Simulation summary

RbPuGeSe₃ (P2₁/m, No. 11) | r2SCAN+rVV10 | me* (DOS) 1.2 m0 | effective density of states in the conduction band at 300 K 3.3e+19 cm⁻³ | ΔE to next CB (same spin) 0.22 eV | energy distance to the bottom of the conduction band of opposite spin 0.02 eV | hole mass 5.5 m0 | hole DOS effective mass 5.8 m0
Mg₂InGa₈ (P4/mmm, No. 123) | DFT (r2SCAN) | bandwidth of hyperbolic dispersion 0.00 eV | absorptive part ε2 of the interband dielectric function averaged from 800 to 2500 nm 97